DFT results

monoclinic CaMg₂In₈ (space group C2/m) was studied in DFT-r2SCAN, where its reflectance (450 nm) equals 84 %, its reflectance (550 nm) equals 84 %, its reflectance (633 nm) equals 85 % and its reflectance (650 nm) equals 85 %.
Within DFT-r2SCAN, Ir2Al3 (space group P-3m1) is found to have a reflectance (450 nm) of 41 %, a reflectance (550 nm) of 58 %, a reflectance (633 nm) of 61 % and a reflectance (650 nm) of 61 %.